| Crystal | Space group | Theory | Result |
|---|---|---|---|
| tetragonal HfNbO4 | I41md | r2SCAN | electron density of states mass 2.9 m_e; effective density of conduction states at 300 K 1.2e+20 per cm³; distance to the next conduction band of its spin 0.11 eV; hole mass 3.1 m_e; hole density of states mass 10 m_e; effective density of valence states at 300 K 8.1e+20 per cm³ |
| KSr<sub>2</sub>NpCl<sub>8</sub> | No. 10 | r2SCAN+U | mean Bader charge (K) 0.87 e; mean Bader charge (Sr) 1.65 e; mean Bader charge (Np) 2.14 e; mean Bader charge (Cl) -0.79 e |
| Na<sub>3</sub>Mn<sub>2</sub>NpS<sub>6</sub> | No. 12 | r2SCAN | nearest neighbours (Mn–S) 2.50 Å; nearest neighbours (Np–S) 2.66 Å; nearest neighbours (Na–S) 2.78 Å |
| hydrogen bromide phase III | - | r2SCAN+rVV10 | distance to the next valence band 0.36 eV |